- Pt3Ag5 (P4/mmm), neutral Pt vacancy (next to 4 Ag and 8 Pt), 32-atom cell, Pt-rich: PET-MAD-S 1.6 (machine-learned potential) energy of formation 0.90 eV
- Ga<sub>8</sub>TeSe<sub>6</sub>S (P3m1), neutral gallium vacancy (V<sub>Ga</sub>) (site 6 of 8), 48-atom supercell, elemental reference states: PET-OMAD-S+D3(BJ) (machine-learned potential) energy of formation 1.17 eV
- Y<sub>2</sub>ScAs<sub>2</sub> (P4/mbm), neutral yttrium vacancy (V<sub>Y</sub>), 30-atom supercell, elemental reference states: r²SCAN energy of formation 2.19 eV
- AuCuSn<sub>2</sub> (P1), neutral interstitial tin (Sn<sub>i</sub>), 24-atom supercell, elemental reference states: HSE (remark: doubtful: it includes the strain energy of another functional's geometry) energy of formation 1.28 eV
- V<sub>6</sub>SiC<sub>3</sub> (P2<sub>1</sub>/m), neutral vanadium-on-silicon antisite, 40-atom supercell, elemental reference states: OFR2 (remark: doubtful: it includes the strain energy of another functional's geometry) energy of formation 2.26 eV
- WCl<sub>4</sub> (C2/m), neutral chlorine vacancy (V<sub>Cl</sub>) (site 2 of 3), in the chlorine-rich limit, using a cell of 40 atoms: PET-OMat-S (machine-learned potential) (remark: doubtful: it includes the strain energy of another functional's geometry) energy of formation 2.75 eV
- Zn<sub>7</sub>Se<sub>5</sub>Te<sub>2</sub> (R3m), neutral zinc vacancy (V<sub>Zn</sub>) (site 7 of 7), 42-atom supercell, elemental reference states: GGA-PBEsol energy of formation 2.96 eV
- SrNb<sub>6</sub>Sn<sub>6</sub> (P6/mmm), neutral tin vacancy (V<sub>Sn</sub>) (site 2 of 3), 26-atom supercell, elemental reference states: GGA-PBEsol energy of formation 3.93 eV
- Cu2HgSnSe3Te (Cm), neutral Sn vacancy, 32-atom cell, from the pure elements: PET-OMAD-S (machine-learned potential) energy of formation 2.31 eV
- CaAl2Se4 (Cccm), neutral Al-on-Se antisite (site 2 of 2), 28-atom cell, from the pure elements: GGA-PBEsol energy of formation 4.52 eV
- Ta<sub>3</sub>InB<sub>2</sub> (P6<sub>3</sub>/mmc), neutral indium vacancy (V<sub>In</sub>), 36-atom supercell, elemental reference states: r2SCAN+rVV10 (remark: doubtful: it includes the strain energy of another functional's geometry) energy of formation 3.51 eV
- ordered Ge<sub>0.75</sub>Si<sub>0.25</sub> (P3), neutral silicon vacancy (V<sub>Si</sub>) (site 2 of 3), in the germanium-rich limit, using a cell of 72 atoms: r²SCAN (remark: doubtful) energy of formation 2.68 eV
- HfFeB<sub>4</sub> (Cmmm), neutral interstitial carbon (C<sub>i</sub>), 24-atom supercell, elemental reference states: optB86b-vdW (remark: doubtful: it includes the strain energy of another functional's geometry) energy of formation 4.83 eV
- Hf<sub>2</sub>GaN (R3m), neutral gallium vacancy (V<sub>Ga</sub>), 28-atom supercell, elemental reference states: PET-OMat-S (machine-learned potential) energy of formation 2.45 eV
- Hg<sub>2</sub>Zn<sub>5</sub>Se<sub>2</sub>Te<sub>5</sub> (P1), neutral interstitial mercury (Hg<sub>i</sub>), 28-atom supercell, elemental reference states: GGA-PBEsol energy of formation 1.64 eV
- In<sub>2</sub>GaTeSe<sub>2</sub>, neutral gallium vacancy (V<sub>Ga</sub>) (next to 1 In, 2 Se and 1 Te) in a sheet, 36-atom supercell, elemental reference states: HSE (remark: doubtful: it includes the strain energy of another functional's geometry) energy of formation 2.34 eV
- Zr<sub>2</sub>Pt<sub>9</sub>Sn (P4/mmm), neutral tin-on-platinum antisite (Sn<sub>Pt</sub>) (site 2 of 4), 24-atom supercell, elemental reference states: optB88-vdW (remark: doubtful: it includes the strain energy of another functional's geometry) energy of formation 3.33 eV
- ordered Mg<sub>0.5</sub>Hg<sub>0.5</sub>Te (P-4m2), neutral tellurium vacancy (V<sub>Te</sub>), 32-atom supercell, elemental reference states: MACE-MPA-0 (machine-learned potential) energy of formation 2.23 eV
- MgFe<sub>2</sub> (Fd-3m), neutral iron vacancy (V<sub>Fe</sub>), in the magnesium-rich limit, using a cell of 24 atoms: GAM (remark: doubtful: it includes the strain energy of another functional's geometry) energy of formation 1.62 eV
- Ba<sub>8</sub>IrO<sub>2</sub> (P-1), neutral interstitial oxygen (O<sub>i</sub>), 33-atom supercell, elemental reference states: r²SCAN energy of formation -4.99 eV
- CaLaCo<sub>4</sub> (F-43m), neutral lanthanum-on-calcium antisite (La<sub>Ca</sub>), 24-atom supercell, elemental reference states: HSE (remark: doubtful: it includes the strain energy of another functional's geometry) energy of formation -1.43 eV
- YCoAl<sub>5</sub> (P4/mmm), neutral yttrium vacancy (V<sub>Y</sub>), 28-atom supercell, elemental reference states: AM05 (remark: doubtful: it includes the strain energy of another functional's geometry) energy of formation 3.22 eV
- Au6Ag5Ge (Immm), neutral Ag-on-Au antisite (next to 6 Ag, 4 Au and 2 Ge), 36-atom cell, from the pure elements: r²SCAN energy of formation 0.03 eV
- ordered Ba<sub>0.5</sub>Sr<sub>0.5</sub>Zn (P4/mmm), neutral interstitial hydrogen (H<sub>i</sub>), 32-atom supercell, elemental reference states: MACE-MPA-0 (machine-learned potential) energy of formation -0.37 eV